First-principles data

With r2SCAN, we obtain for zinc blende Sn₀.₅Ge₀.₅ a speed of sound (shear waves, polycrystal) of 2.561 km/s and an elastic Debye temperature θD of 275.6 K.